According to PET-OMat-S (machine-learned potential), Fe7Ni in C2/m, No. 12 has a V/N of 11.5 Å^3/atom.
According to DFT (PBE), Ho2Mn4Si5 in Ibam, No. 72 has a V/N of 14.6 Å^3/atom.
According to PBEsol+U, HfZrTi2O8 in C222, No. 21 (biaxial ε∥ = +0.75%, (001) plane) has a strain-induced change in total energy of 0.877 meV atom⁻¹ and an average in-plane stress (tensile positive) of 1.457 GPa.
At the r2SCAN+rVV10 level, ScBSb2 in Pmma, No. 51 shows a N(E) within ~0.2 eV of EF of 0.743 states/eV per atom.